Formula; Space group; Case; Functional; Remark; Result
In-O bond breaking in In(OH)2(H2O)-OSn(OH)3 by aqueous HF2⁻, as a cluster model of an oxide of In, Ga, Zn or Sn (IGZO, ITO and the like); -; with 3 extra explicit water molecules and 1 M etchant, route where the new group first attaches to the metal; r2SCAN-D4/SMD//B3LYP-D4; "this method missed its lab check; includes the metal's uptake of water; the metal may hold too few waters; forms with a further bridge, which can be much lower, were left out"; Gibbs energy of the product complex relative to the separated reactants (25 °C) -130.5 kJ/mol
AlN; -; Be_Al-Vac_N pair, charge +1, spin 1/2, about Cs symmetry, nucleus: N with 4 Al at 1.85 to 1.91 Å, 1.85 Å from the atom with the most spin, mean of 2 alike; r2SCAN on HSE06 geometries; in a test radical the isotropic part was over 25% off the all-electron value; "isotropic ¹⁴N hyperfine coupling a 6.46 MHz; axial ¹⁴N hyperfine coupling b (A∥ = a + 2b) 1.60 MHz"
antipolar orthorhombic (Pbca) HfO2 co-doped with 6.25 cat.% La and 6.25 cat.% Ta; -; on a (001) polar-phase template at -2% epitaxial strain, in its own energetically favored orientation, one Hf28La2Ta2O64 quasirandom configuration; r2SCAN+rVV10; -; "mean Bader charge of La 2.15 e; mean Bader charge of Hf 2.73 e; mean Bader charge of Ta 3.04 e; mean Bader charge of O -1.35 e"
free-standing rutile (P42/mnm) TiO2(110) slab with 6 cation layers; -; 2×1 cell, bare, 1 Ge_Ti per 38 Å² cell, dopants in the second cation layer; r2SCAN+rVV10; not checked against measurements; "mean change on doping in the bond vectors of cation layer 1 (counted from the face near the dopants) 0.01 Å; mean change on doping in the bond vectors of cation layer 2 (counted from the face near the dopants) 0.06 Å; mean change on doping in the bond vectors of cation layer 3 (counted from the face near the dopants) 0.02 Å; mean change on doping in the bond vectors of cation layer 4 (counted from the face near the dopants) 0.01 Å; mean change on doping in the bond vectors of cation layer 5 (counted from the face near the dopants) 0.00 Å; mean change on doping in the bond vectors of cation layer 6 (counted from the face near the dopants) 0.00 Å"
amorphous In-Ga-Zn oxide (In:Ga:Zn = 1:2:1); -; "O atom (bonded to 1 In and 2 Ga; 3.76 Å from the defect) at interstitial H (charge +1; as a hydroxyl; nearest metals Ga at 2.4 Å, Ga at 2.5 Å, Zn at 2.9 Å, In at 3.1 Å and Ga at 3.2 Å)"; r2SCAN meta-GGA; "not checked against measurements; a learned potential made the glass; without the cell's charged background, about 0.2 eV higher per unit of positive charge; with the core hole its sign may differ"; "initial-state O 1s binding-energy shift (relative to its element's mean in the defect-free film) 0.15 eV; initial-state O 1s binding-energy shift (relative to the same atom without the defect) 0.23 eV"
GaAs; -; As_i defect, total magnetic moment 0 μB for q = +1 and 1 μB for q = 0, metastable configuration at q = 0; HSE06 hybrid DFT; -; "transition level above valence band (+1/0) 1.04 eV; transition level below conduction band (+1/0) 0.30 eV"
monoclinic ZrO2; P2_1/c, #14; Cl_O-O_i pair, charge -2, spin 1/2, on the O site with 3 Zr at a mean 2.09 Å, about C1 symmetry, nucleus: Zr with 7 O at 2.05 to 2.21 Å, 3.38 Å from the atom with the most spin; PBEsol on HSE06 geometries; not checked against measurements; quadrupole coupling eQVzz/h of ⁹¹Zr -28.3 MHz
ligand-exchange intermediate for SnCl2(g) + AlI3(g) → SnClI(g) + AlClI2(g); -; in the singlet state, with the new bonds and those yet to be cleaved; ωB97X-D3(BJ); -; "entropy at 298 K and 1 bar relative to the separated reactants -166.1 J/(mol K); total Hirshfeld charge on the first reactant's atoms 0.07 e"
the reaction Ti(CH3CH(CH3)O)2* + H* → Ti(CH3CH(CH3)O)* + CH3CH(CH3)OH* on Si/Ti-terminated Ti5Si3(0001); -; -; rev-vdW-DF2; "this method missed its lab check; the program warned about an electronic state"; activation barrier from the separately adsorbed reactants 3.18 eV
gas-phase dissociative electron attachment e⁻ + GaMe(NEt2) → Ga(NEt2) + CH3⁻; -; -; CCSD(T)//ωB97X-D3(BJ); not checked against measurements; thermochemical threshold energy at 0 K 1.03 eV
reaction CpH* → (Cp)* + H* on Mo/Si-terminated tetragonal MoSi2(110); -; -; rev-vdW-DF2; the barrier may be too low, as DFT didn't follow the whole path; "C-H distance in the transition state (breaking bond) 1.63 Å; magnitude of the transition state's imaginary frequency (rigid slab) 563 cm-1; net Bader charge on the adsorbate in the transition state -0.92 e; zero-point correction to the forward barrier -0.14 eV"
W/o-Hf0.5Zr0.5O2/W stack in short circuit ((001)-oriented Pca2_1 film, (110)-oriented metal); -; 8 cation planes thick, ordered alloy, bcc W strained to fit the film, abrupt single-domain model, polarization counted from cubic fluorite, with Mo in place of all the outermost cations and 1 O added for each outermost cation at its top interface, polarized toward the top interface; PBEsol on r2SCAN+rVV10 geometries; not checked against measurements; shift of the top interface's electron barrier from the stoichiometric interface's 0.14 eV